| crystal | case | functional | remark | result |
|---|---|---|---|---|
| polar orthorhombic (Pca21) Hf$_{0.5}$Zr$_{0.5}$O$_{2}$ with Sr on 6.25% of the cation sites and compensating vacancies on 3.12% of the O sites | 0 GPa, Hf$_{15}$Zr$_{15}$Sr$_{2}$O$_{62}$ quasirandom supercell, single configuration | PBEsol | not checked against measurements | unit-cell parameter a 5.266 Å; b 5.040 Å; c 5.106 Å |
| 180° DW on (21-30) in wurtzite-type Al$_{0.546}$Sc$_{0.454}$N | IDB*-type boundary kinked every 2½ cells, advancing by displacement of its kinks, a single 216-site random arrangement | r²SCAN+rVV10 | - | a-axis lattice parameter (single domain) 3.328 Å; lattice parameter c of a single domain 4.968 Å |
| L12 NbRu$_{3}$ | - | r2SCAN | - | a-axis lattice constant 3.872 Å |
| layered hexagonal (held flat) AlN with Zn on 16.7% of the cation sites and Si on 16.7% of the cation sites | stress-free, one quasi-random Al32Zn8Si8N48 cell | PBEsol | not checked against measurements | unit-cell parameter a 3.290 Å; c 4.214 Å |
| Y,Ta-codoped polar orthorhombic HfO$_{2}$ (Pca2₁) with 6.25% Y and 6.25% Ta on the cation sites | (001) film, equibiaxial strain 0%, one SQS realization, cell contents Hf$_{28}$Y$_{2}$Ta$_{2}$O$_{64}$ | r²SCAN+rVV10 | not checked against measurements | unit-cell parameter a 5.239 Å; b 5.030 Å; c 5.056 Å |
| polar orthorhombic (Pca21) Hf$_{0.5}$Zr$_{0.5}$O$_{2}$ with Mg on 3.12% of the cation sites and compensating vacancies on 1.56% of the O sites | (001) film, equibiaxial strain 0%, one SQS realization, cell contents Zr$_{16}$Hf$_{15}$MgO$_{63}$ | r²SCAN+rVV10 | not checked against measurements | unit-cell parameter a 5.241 Å; b 5.038 Å; c 5.075 Å |
| polar orthorhombic (Pca21) HfO$_{2}$ with Sc on 6.25% of the cation sites and compensating vacancies on 1.56% of the O sites | (001) film, equibiaxial strain +2%, one SQS realization, cell contents Hf$_{30}$Sc$_{2}$O$_{63}$ | r2SCAN | not checked against measurements | unit-cell parameter a 5.345 Å; b 5.130 Å; c 5.016 Å |
| polar orthorhombic (Pca21) Hf0.5Zr0.5O2 with Sn on 6.25% of the cation sites | stress-free, one quasi-random Hf15Zr15Sn2O64 cell | HSE06 | not checked against measurements | unit-cell parameter a 5.270 Å; b 5.041 Å; c 5.075 Å |
| wurtzite Ga$_{0.75}$Sc$_{0.25}$N containing 8.33 at.% lutetium relative to total cations | 0 GPa, Ga$_{32}$Sc$_{12}$Lu$_{4}$N$_{48}$ quasirandom supercell, single configuration | HSE06 | not checked against measurements | unit-cell parameter a 3.323 Å; c 5.209 Å |
| wurtzite GaN with charge-compensating vacancies on 2.08% of cation sites and 2.08% of N sites | no external stress, supercell composition Ga$_{47}$N$_{47}$ | LDA | - | unit-cell parameter a 3.160 Å; c 5.152 Å |
| perovskite-type BiScO$_{3}$ | R3c, stress-free, axes a$_{pc}$ ≤ b$_{pc}$ ≤ c$_{pc}$ | LDA | this method missed its lab check | cell parameter a 4.028 Å; lattice constant b 4.028 Å; lattice constant c 4.028 Å; volume per f.u. 65.36 Å^3 |
| wurtzite ZnO containing 66.7 at.% magnesium relative to total cations | (0001) film, equibiaxial strain -2%, one SQS realization, cell contents Mg$_{32}$Zn$_{16}$O$_{48}$ | r2SCAN | not checked against measurements | unit-cell parameter a 3.198 Å; c 5.231 Å |